DFT (PBE) gives ordered ZnS0.5Se0.375Te0.125 (Pm, no. 6) a me* of 0.12 m0.
DFT (PBE) predicts that ordered Na0.5Li0.5Ta0.5Nb0.5O3 (R3, no. 146) (remark: doubtful) has a me* of 2.94 m0.
r2SCAN meta-GGA gives Cu4Mn2SiGeS8 (Pm) (remark: doubtful) a me* of 1.16 m0.
r2SCAN meta-GGA gives HfSnW2O10 (Pm, no. 6) (remark: doubtful) a me* of 1.03 m0.